First-principles data

Ni-Cu-Al compound Ni<sub>2</sub>Cu<sub>4</sub>Al in R3m, no. 160, (0001) in-plane biaxial strain of -2.4% by r²SCAN -> magnetic moment 0.08 Bohr magnetons per atom
stannite-type CuInMn<sub>2</sub>Se<sub>4</sub> in I-42m, no. 121, uniaxial [110] strain of -0.5% by r2SCAN+rVV10 -> magnetic moment 0.00 Bohr magnetons per atom
Co-Cu-In compound Co<sub>3</sub>CuIn<sub>4</sub> in P3m1, no. 156 by r2SCAN+rVV10 -> magnetic moment 0.68 Bohr magnetons per atom
Co2Al3 in I4/mmm by r²SCAN -> magnetic moment 0.23 Bohr magnetons per atom
Fe<sub>4</sub>O<sub>13</sub>Sb<sub>5</sub> in P-1, no. 2 by r²SCAN (remark: not the ground state) -> magnetic moment 0.86 Bohr magnetons per atom
MnCo2Ga3 in P4/mmm, at 8 GPa by BEEF-vdW -> magnetic moment 0.38 Bohr magnetons per atom
Fe-Rh-Au-Ga compound FeRh<sub>4</sub>AuGa<sub>2</sub> in P4/mmm, no. 123 by LDA -> magnetic moment 0.49 Bohr magnetons per atom
Mn-Pd compound Mn<sub>3</sub>Pd<sub>5</sub> in P2/m, no. 10 by HSE06 -> magnetic moment 0.00 Bohr magnetons per atom
Cr7S8 in C2/m by r²SCAN (remark: not the ground state) -> magnetic moment 1.40 Bohr magnetons per atom
MnFe5Pd2 in Pmmm, +2% biaxial strain in the (001) plane, other dimensions held by PBEsol -> magnetic moment 2.25 Bohr magnetons per atom
WMn2AlB4 in Pmmm by r²SCAN -> magnetic moment 0.45 Bohr magnetons per atom
Sr2VO3 in C2/m by PBEsol -> magnetic moment 0.00 Bohr magnetons per atom
Fe2PtNi5 in Cmmm, +1.5% biaxial strain in the (001) plane by WC -> magnetic moment 1.20 Bohr magnetons per atom
Co-Sn compound CoSn in Pm-3m, no. 221 by vdW-DF-cx -> magnetic moment 0.29 Bohr magnetons per atom
MnCoNi2 in Pmmm, -0.75% biaxial strain in the (001) plane by LDA -> magnetic moment 0.00 Bohr magnetons per atom
V-Pd-Ag-Au compound V<sub>4</sub>Pd<sub>4</sub>AgAu<sub>3</sub> in C2, no. 5, (001) in-plane biaxial strain of +1% by PBEsol (remark: doubtful) -> magnetic moment 0.01 Bohr magnetons per atom
NiAgF<sub>4</sub> (nickel silver fluoride) in C2/m, no. 12, in the PdAgF<sub>4</sub> lattice by r²SCAN -> magnetic moment 0.17 Bohr magnetons per atom
Au-Co compound Au<sub>5</sub>Co in Cmmm, no. 65 by LDA (VWN) -> magnetic moment 0.27 Bohr magnetons per atom
CuMnPO5 in P-1 by PBEsol -> magnetic moment 0.12 Bohr magnetons per atom
S<sub>3</sub>SeVZr in Pm, no. 6 by HSE06 -> magnetic moment 0.17 Bohr magnetons per atom
Cu2Sb-type MnAlGe in P4/nmm, -1.5% biaxial strain in the (001) plane by HSE06 -> magnetic moment 0.99 Bohr magnetons per atom; vs experiment: unstrained MnAlGe (Cu2Sb type, P4/nmm): saturation moment per atom 0.567 μB (spontaneous moment)
Rh-Ni-Ga compound Rh<sub>3</sub>NiGa<sub>2</sub> in P-3m1, no. 164, uniaxial [1-100] strain of -2% by r²SCAN -> magnetic moment 0.29 Bohr magnetons per atom
Hf2TiMoO8 in C2/m by PBEsol -> magnetic moment 0.17 Bohr magnetons per atom
NiO<sub>9</sub>Sb<sub>2</sub>Sr<sub>3</sub> in P-3m1, no. 164 by revTPSS -> magnetic moment 0.13 Bohr magnetons per atom
LaMnSi (lanthanum manganese silicide) in P4/nmm, no. 129 by PBEsol -> magnetic moment 0.59 Bohr magnetons per atom; vs experiment: saturation moment per atom 0.08 μB (PbFCl type)
Ag-Co compound Ag<sub>4</sub>Co in Ibam, no. 72 by r2SCAN+SOC (remark: doubtful: the run may have ended in a false, metastable or unconverged electronic or spin state) -> magnetic moment 0.35 Bohr magnetons per atom
Cs<sub>2</sub>NiCl<sub>5</sub> (cesium nickel chloride) in P4/mmm, no. 123 by rMS-RPBEl -> magnetic moment 0.00 Bohr magnetons per atom
ZnNiN (zinc nickel nitride) in P4/mmm, no. 123, in the MgNiN lattice by r²SCAN -> magnetic moment 0.27 Bohr magnetons per atom
Co<sub>4</sub>Fe<sub>4</sub>Ga<sub>4</sub>NbTa<sub>3</sub> in P-43m, no. 215, (111) in-plane biaxial strain of -1.5% by PBEsol -> magnetic moment 0.25 Bohr magnetons per atom
Zr<sub>4</sub>CoSe<sub>8</sub> (zirconium cobalt selenide) in C2/m, no. 12 by HISS -> magnetic moment 0.17 Bohr magnetons per atom
Hf-Fe-Rh compound Hf<sub>3</sub>FeRh<sub>2</sub> in P4/mmm, no. 123, (001) in-plane biaxial strain of +1.2% by AM05 (remark: doubtful) -> magnetic moment 0.13 Bohr magnetons per atom
GdTe<sub>2</sub> (gadolinium telluride) in P4/nmm, no. 129 by WC -> magnetic moment 2.30 Bohr magnetons per atom